| crystal | space group | method | bulk-to-shear modulus ratio | v_l [km s⁻¹] | speed of sound (transverse waves) [km s⁻¹] | average sound speed v_avg [km s⁻¹] | T_D [K] | κ_min [W/m·K] |
|---|---|---|---|---|---|---|---|---|
| VMg2LaN4 | Pmn21, no. 31 | r2SCAN meta-GGA | 2.69 | 6.49 | 3.24 | 3.63 | 448 | 1.2 |